Calculated properties

## gaseous MnMe(CO)4, name: tetracarbonyl(methyl)manganese
binary-encounter-Bethe (BEB) theory on Hartree-Fock orbitals with an ωB97M-V threshold results
remark: not checked against measurements; Hartree-Fock's electronic state may differ from DFT's
maximum total electron-impact ionization cross section: 16.2 Å²
incident electron energy at maximum ionization cross section: 96 eV